- Ga2SiS (space group I-42d): r2SCAN + spin-orbit coupling undoped a-axis Seebeck coefficient at 900 K -316 uV/K, intrinsic c-axis thermopower at 900 K -434 uV/K